{"formula": "orthorhombic NbHf2TiO8", "sg": "Cmm2", "xc": "vdW-DF2", "remark": "doubtful: it includes the strain energy of another functional's geometry", "formation energy [eV/atom]": -3.38}
{"formula": "Pb2ZnS2Se", "sg": "Cm", "xc": "PET-MAD-S 1.6 (machine-learned potential)", "formation energy [eV/atom]": -0.71}
{"formula": "cubic NbGe", "sg": "Fm-3m", "xc": "SevenNet-0 (machine-learned potential)", "formation energy [eV/atom]": -0.25}
{"formula": "Ga4P2AsSb", "sg": "Pmm2", "xc": "DFT-LDA", "remark": "doubtful: it includes the strain energy of another functional's geometry", "formation energy [eV/atom]": -0.25}